Computed values

Calculations on Ti4Cr (space group I4/m) with HSE12s (remark: without LO-TO splitting) yield a top zone-centre optical mode of 312 cm-1.
Calculations on RbBrF (space group I4/mmm) with DFT-r2SCAN (remark: without LO-TO splitting) yield a top zone-centre optical mode of 288 cm-1.
With DFT (LDA), we obtain for ZrAuIn (space group F-43m) a lowest zone-center optical phonon frequency (negative if imaginary) of 159.8 cm-1.
With DFT-r2SCAN, we obtain for intermetallic FeAl (space group Cmcm) (remark: without LO-TO splitting) a top zone-centre optical mode of 402 cm-1.